Simulation summary

Crystal	Space group	System	Method	Remark	Result	experimental value
LaPt2Si2	I4/mmm	-	GGA-PBEsol	-	E_form -1.07 eV per atom	-
Li₂CdTa₂O₇	I4/mmm, no. 139	-	MACE-MPA-0 (machine-learned potential)	-	lowest ω_opt(Γ) (< 0 if imaginary) -61.19 cm^-1	-
WMo₂CrN₄	P3̄m1, no. 164	-	GGA-PBE	-	atomic volume 9.7 A^3/atom	-
InSb-IV	Cmcm, no. 63	under uniaxial strain of +1.6% in the [001] direction, other dimensions fixed	GGA-PBEsol	-	density of states N(E) averaged over approximately E_F ± 0.4 eV 0.382 states/eV per atom; E_strained − E_unstrained 1.628 meV atom⁻¹; uniaxial stress (+ tensile, − compressive) 1.079 GPa	-
Ti₂NbTa₂C₅	C2/m, no. 12	+1.5% (100) biaxial strain	GGA-PBE	-	longest C bond length in the first coordination shell 2.278 Å; strain perpendicular to the (100) plane -0.823 %	-
Co₆ZnGeC₂	P4/mmm, no. 123	+1.6% (001) biaxial strain	GGA-PBE	doubtful	density of states N(E) averaged over approximately E_F ± 0.2 eV 0.593 states/eV per atom	-
ordered Cu₂Sb₀.₂₅As₀.₇₅	Amm2, no. 38	ε_biax = +1% in the (010) plane, all other strains zero	r2SCAN meta-GGA	-	mean nearest-neighbor separation 2.511 Å; smallest first-neighbour distance of copper 2.492 Å; longest Cu bond length in the first coordination shell 2.790 Å	-
TiO₂ (anatase)	-	-	GGA-PBE	-	E_form -3.03 eV per atom	formation enthalpy = -912.5 kJ/mol (anatase, 298 K)